| Compound | Space group | Method | Atomic volume [A^3/atom] |
|---|---|---|---|
| rhombohedral SrHfAs₂ | #166 | r²SCAN | 25 |
| rhombohedral Ag₂RuNbO₆ | #146 | r²SCAN | 13 |